{"compound": "Au3Ni", "space_group": "P4/mmm", "system": "Cu_Au (next to 12 Au), 1 out of 24", "method": "PBEsol", "density of states within about 0.4 eV of the Fermi level [states/eV per atom]": 0.906}
{"compound": "zirconium ditelluride (ZrTe2)", "space_group": "P6_3mc", "system": "Y_Zr, doped with 25% yttrium", "method": "LDA", "density of states within about 0.4 eV of the Fermi level [states/eV per atom]": 0.400}
{"compound": "Pd4Sb4Sr3", "space_group": "Pmmm", "system": "Sr_Sb (q = 0) (3-fold site), simulation box of 33 atoms", "method": "AM05", "density of states within about 0.4 eV of the Fermi level [states/eV per atom]": 0.337}
{"compound": "Pt2Sn3", "space_group": "P6_3/mmc", "system": "Ru_Sn (10-fold site), doped with 5.56% ruthenium", "method": "TM", "remark": "doubtful: the cell isn't fully relaxed", "density of states within about 0.4 eV of the Fermi level [states/eV per atom]": 0.414}